Calculated properties

HSE06+SOC gives ClZr (#166) a undoped conductivity over relaxation time (300 K) of 14 ×10¹⁸ per Ω m s, a undoped conductivity over relaxation time (600 K) of 19 ×10¹⁸ per Ω m s and a undoped conductivity over relaxation time (900 K) of 23 ×10¹⁸ per Ω m s.
r2SCAN+SOC gives Ag2SeSnTe2 (#36) (remark: The undoped crystal's own electrons and holes change the coefficient by 10 μV/K or more up to 10¹⁹ per cm³ at 300 K, up to 10²⁰ at 600 K and up to 10²⁰ at 900 K, and the second set's often at heavier doping and lower temperature too. Those values, of which some even have their sign reversed, hang on the gap, and on giving electrons and holes the same relaxation time. r2SCAN usually makes a gap too narrow. HSE06 gives these bands a gap of 0.37 eV) a undoped conductivity over relaxation time (300 K) of 0.19 ×10¹⁸ per Ω m s, a undoped conductivity over relaxation time (600 K) of 1.1 ×10¹⁸ per Ω m s and a undoped conductivity over relaxation time (900 K) of 2.2 ×10¹⁸ per Ω m s.
HSE06+SOC predicts that Bi3CuS5 (#12) has a undoped conductivity over relaxation time (300 K) of 0.0017 ×10¹⁸ per Ω m s, a undoped conductivity over relaxation time (600 K) of 0.14 ×10¹⁸ per Ω m s and a undoped conductivity over relaxation time (900 K) of 0.75 ×10¹⁸ per Ω m s.
r2SCAN+SOC gives Bi2Ir (#14) (remark: The undoped crystal's own electrons and holes change the coefficient by 10 μV/K or more up to 10²⁰ per cm³ at 300 K, up to 10²⁰ at 600 K and up to 10²¹ at 900 K, and the second set's often at heavier doping and lower temperature too. Those values, of which some even have their sign reversed, hang on the overlap, and on giving electrons and holes the same relaxation time. HSE06 gives these bands a gap of 0.07 eV) a undoped conductivity over relaxation time (300 K) of 3.1 ×10¹⁸ per Ω m s, a undoped conductivity over relaxation time (600 K) of 6.4 ×10¹⁸ per Ω m s and a undoped conductivity over relaxation time (900 K) of 12 ×10¹⁸ per Ω m s.
HSE06+SOC gives Cd2HgS3 (#36) a undoped conductivity over relaxation time (900 K) of 0.00030 ×10¹⁸ per Ω m s.
HSE06+SOC gives Cu2CdGeTe2S2 (Fmm2) a undoped conductivity over relaxation time (600 K) of 0.0036 ×10¹⁸ per Ω m s and a undoped conductivity over relaxation time (900 K) of 0.078 ×10¹⁸ per Ω m s.
r2SCAN+SOC predicts that YAlC (Cmcm) (remark: The undoped crystal's own electrons and holes change the coefficient by 10 μV/K or more up to 10²¹ per cm³ at 300 K, up to 10²¹ at 600 K and up to 10²¹ at 900 K, and the second set's often at heavier doping and lower temperature too. Those values, of which some even have their sign reversed, hang on the overlap, and on giving electrons and holes the same relaxation time. r2SCAN can close a real gap. HSE06 gives these bands no gap) has a undoped conductivity over relaxation time (300 K) of 160 ×10¹⁸ per Ω m s, a undoped conductivity over relaxation time (600 K) of 150 ×10¹⁸ per Ω m s and a undoped conductivity over relaxation time (900 K) of 150 ×10¹⁸ per Ω m s.
HSE06+SOC gives SnTeSe4 (P2/m) a undoped conductivity over relaxation time (best conducting, 300 K) of 0.041 ×10¹⁸ per Ω m s, a undoped conductivity over relaxation time (best conducting, 600 K) of 0.89 ×10¹⁸ per Ω m s, a undoped conductivity over relaxation time (best conducting, 900 K) of 3.1 ×10¹⁸ per Ω m s, a undoped conductivity over relaxation time (second, 300 K) of 0.028 ×10¹⁸ per Ω m s, a undoped conductivity over relaxation time (second, 600 K) of 0.74 ×10¹⁸ per Ω m s and a undoped conductivity over relaxation time (second, 900 K) of 2.7 ×10¹⁸ per Ω m s.